DFT results

crystal, method, remark, result
Bi₂Al₄O₉ (100) on SnSe (010) [Cmcm], r²SCAN+rVV10, -, W_sep 0.20 J m⁻²; shortest interatomic distance across the interface 3.38 Å; potential step due to the interface dipole 0.06 eV
Ag(111) on Li3PO4(010) (lithiophosphate structure), r²SCAN+rVV10, this method failed a lab check: a work of adhesion's change between two substrates, W_sep 0.53 J m⁻²; work of adhesion (lesser of the work of separation and twice the metal surface energy) 0.53 J m⁻²; contact angle (CA) 125 deg
Pm-3m ScPt3(100) on P4/nmm BiOI(001), r²SCAN+rVV10, this method failed a lab check: work of separation, W_sep 0.89 J m⁻²
Cmcm ZrSi(001) on P63/mmc Zr3Al3C5(0001), r²SCAN+rVV10, -, W_sep 2.21 J m⁻²; shortest interatomic distance across the interface 2.44 Å; ΔΦ (ZrSi relative to Zr₃Al₃C₅) 0.89 eV
Mg₃P₂ (110) on CoCr₂O₄ (110), r²SCAN+rVV10, -, W_sep 2.00 J m⁻²; shortest interatomic distance across the interface 1.98 Å; potential step due to the interface dipole -0.49 eV
WO₂ (100) (tugarinovite structure)/Ru (0001) interface, r²SCAN+rVV10, -, W_sep 2.37 J m⁻²; work of adhesion (lesser of the work of separation and twice the metal surface energy) 2.37 J m⁻²; contact angle (CA) 106 deg; separation between the metal and substrate slabs 1.95 Å
"CuGaSe₂ (101) on CuInS₂ (101), coincidence cell 2", r²SCAN+rVV10, -, W_sep 1.41 J m⁻²; shortest interatomic distance across the interface 2.25 Å; interface dipole barrier -0.22 eV
FePt (101) on CaGe₂O₅ (010), r²SCAN+rVV10, this method failed a lab check: work of separation, W_sep 1.61 J m⁻²
C2/c V2Se9(110) on F-43m VFeSb(100), r²SCAN+rVV10, -, W_sep 2.26 J m⁻²; shortest interatomic distance across the interface 2.28 Å; potential step due to the interface dipole 1.34 eV
ZrC (001) (rock salt structure)/Re (0001) interface, r²SCAN+rVV10, -, W_sep 3.46 J m⁻²; work of adhesion (lesser of the work of separation and twice the metal surface energy) 3.46 J m⁻²; contact angle (CA) 85 deg; separation between the metal and substrate slabs 2.17 Å
AgAlTe₂ (101) on Sr₃GaN₃ (10-11), r²SCAN+rVV10, -, W_sep 1.20 J m⁻²; shortest interatomic distance across the interface 1.76 Å; potential step due to the interface dipole 2.60 eV
TaN (10-10) [P-6m2] on CrSBr (001), r²SCAN+rVV10, this method failed a lab check: work of separation, W_sep 0.30 J m⁻²
CaAg (010) on AlF₃ (0001), r²SCAN+rVV10, this method failed a lab check: work of separation, W_sep 1.29 J m⁻²
ZrH₂ (112) on HfO₂ (001) [Pbca], r²SCAN+rVV10, this method failed a lab check: work of separation, W_sep 1.67 J m⁻²
Si₂N₂O (110) on Ag₂GeO₃ (010), r²SCAN+rVV10, -, W_sep 3.09 J m⁻²; shortest interatomic distance across the interface 1.63 Å; potential step due to the interface dipole 0.65 eV
SrGd₂O₄ (100) on Ca₃AsN (110), r²SCAN+rVV10, -, W_sep 1.49 J m⁻²; shortest interatomic distance across the interface 2.17 Å; potential step due to the interface dipole -0.96 eV
TaB (111) (CrB structure)/Cu₃Au (111) interface, r²SCAN+rVV10, -, W_sep 3.40 J m⁻²; work of adhesion (lesser of the work of separation and twice the metal surface energy) 3.26 J m⁻²; contact angle (CA) 0 deg; separation between the metal and substrate slabs 1.83 Å
LaOF (101) on Bi₂Se₃ (0001), r²SCAN+rVV10, -, W_sep 0.39 J m⁻²; shortest interatomic distance across the interface 3.30 Å; potential step due to the interface dipole -0.14 eV
Cu₃Ge (001) on PaOBr₃ (10-1), r²SCAN+rVV10, this method failed a lab check: work of separation, W_sep 0.26 J m⁻²
Ca (100) on VN (100), r²SCAN+rVV10, -, W_sep 1.46 J m⁻²; shortest interatomic distance across the interface 2.37 Å; ΔΦ (Ca relative to VN) -0.93 eV
HfB₁₂ (111) on MoO₃ (100), r²SCAN+rVV10, this method failed a lab check: work of separation, W_sep 1.53 J m⁻²
MoP (10-10) on IrGe₄ (10-11), r²SCAN+rVV10, -, W_sep 2.15 J m⁻²; shortest interatomic distance across the interface 2.36 Å; ΔΦ (MoP relative to IrGe₄) 0.72 eV
Li(110) on B-ended HfB2(0001) (aluminium diboride structure), r²SCAN+rVV10, -, W_sep 4.49 J m⁻²; work of adhesion (lesser of the work of separation and twice the metal surface energy) 1.10 J m⁻²; contact angle (CA) 0 deg; separation between the metal and substrate slabs 1.46 Å
AlGaN₂ (010) [wurtzite (10-10)] on LaNbO₄ (110), r²SCAN+rVV10, -, W_sep 1.24 J m⁻²; shortest interatomic distance across the interface 1.91 Å; potential step due to the interface dipole 1.92 eV